Computed values

Task: estimate the r²SCAN result for a tin substitutional on hafnium next to the nitrogen interstitial in m-HfO2 (charge -1, at a 3-fold site of O, C1 symmetry, local vibrational mode: the only one, mainly a stretch of O-N) (remark: its lab check passed, but had no case like this).
Answer: ν_harm(¹⁵N) − ν_harm(¹⁴N) for isotopic substitution of the defect N -17.4 cm-1 and Δω_harm (¹⁶O → ¹⁸O at an O site 1.45 Å from the defect N) -22.2 cm-1

Task: estimate the r²SCAN result for a boron substitutional next to a zinc substitutional in diamond cubic Si (Fd-3m, #227) (charge -1, C3v symmetry, local vibrational mode: the only one, 2-fold degenerate).
Answer: Δω_harm (¹¹B→¹⁰B at defect B) 26.3 cm-1

Task: estimate the r²SCAN result for a boron substitutional on silicon next to a magnesium substitutional on silicon in α-quartz SiO2 (P3221, #154) (charge 0, C1 symmetry, local vibrational mode: the 3rd highest of 4, in a phonon gap) (remark: its lab check passed, but had no case like this; may lie within the host's longitudinal optical band).
Answer: Δω_harm (¹¹B→¹⁰B at defect B) 6.4 cm-1

Q: What does r²SCAN give for a nitrogen substitutional on oxygen next to a nitrogen substitutional on oxygen in indium gallium zinc oxide (InGaZnO4) (P2/m, #10) (Ga and Zn ordered in rows, charge +2, C1 symmetry, local vibrational mode: the only one, mainly a stretch of N-N) (remark: its lab check passed, but had no case like this; the ground state's spin is unsure)?
A: The harmonic isotopic shift on replacing both ¹⁴N atoms of the defect with ¹⁵N is -45.5 cm-1.

Task: estimate the r²SCAN result for a carbon-on-silicon antisite next to the hydrogen interstitial in 4H-SiC (P63mc, #186) (4H polytype, charge 0, Cs symmetry, local vibrational mode: the 4th highest of 5, mostly of atoms other than the defect's H and C, in a phonon gap) (remark: its lab check passed, but had no case like this).
Answer: change in harmonic wavenumber when the defect's carbon-12 atom is replaced by carbon-13 -1.4 cm-1 and Δω_harm (¹²C→¹³C, one C at 1.58 Å from defect C) -14.9 cm-1

Q: What does r²SCAN give for Li on Ga's site in wurtzite GaN (P63mc) (charge 0, Cs but nearly C3v symmetry, local vibrational mode: the highest of 5, mainly a stretch of N-Li, in a phonon gap) (remark: its lab check passed, but had no case like this)?
A: The Δω_harm (⁷Li → ⁶Li at the defect) is 6.4 cm-1 and the Δω_harm (¹⁴N → ¹⁵N at an N site 1.99 Å from the defect Li) is -8.8 cm-1.

Task: estimate the r²SCAN result for a carbon substitutional next to the hydrogen interstitial in diamond-cubic Ge (at the measured lattice, charge -1, C3v symmetry, local vibrational mode: the 3rd highest of 4, 2-fold degenerate).
Answer: Δω_harm (H→D at the defect) -14.3 cm-1, harmonic H/D frequency ratio with the defect's H replaced by D 1.026 and change in harmonic wavenumber when the defect's carbon-12 atom is replaced by carbon-13 -20.1 cm-1

Q: What does r²SCAN give for a carbon substitutional on oxygen next to a carbon substitutional on oxygen in bixbyite In2O3 (Ia-3, #206) (charge +4, C1 symmetry, local vibrational mode: the highest of 6 found about its light atoms, shared by the defect's C and C) (remark: its lab check passed, but had no case like this; further local modes may be missing)?
A: The ¹²C→¹³C isotope shift of the harmonic frequency with both defect C atoms substituted is -53.5 cm-1.

Q: What does r²SCAN give for a nitrogen substitutional on oxygen next to the hydrogen interstitial in β-Ga2O3 (C2/m, #12) (charge 0, at a 3-fold site of O, Cs symmetry, local vibrational mode: the 2nd highest of 3, a bend or wag of H across its bond to N)?
A: The Δω_harm (H→D at the defect) is -319.1 cm-1, the harmonic H/D frequency ratio with the defect's H replaced by D is 1.353 and the ν_harm(¹⁵N) − ν_harm(¹⁴N) for isotopic substitution of the defect N is -1.9 cm-1.

Task: estimate the r²SCAN result for C on O's site next to Si on Al's site in α-Al2O3 (R-3c) (charge -3, C1 symmetry, local vibrational mode: the highest of 2, shared by the defect's C and Si) (remark: its lab check passed, but had no case like this).
Answer: isotopic shift Δν in the harmonic approximation (³⁰Si relative to ²⁸Si at the Si atom of the defect) -6.8 cm-1 and change in harmonic wavenumber when the defect's carbon-12 atom is replaced by carbon-13 -33.4 cm-1